First-principles data

crystal	space group	theory	calculated E$_{gap}$ [eV]
triclinic LiMg$_{11}$HgAu$_5$Al$_6$O$_{24}$	P-1	HSE06	2.46
orthorhombic Rb$_2$Li$_2$Mg$_3$H$_5$F$_5$	Immm	HSE06	4.91
rhombohedral Sr$_2$BeAl	R3m	r²SCAN+rVV10	0.00
MgScAlTiO6	R3	r2SCAN	4.04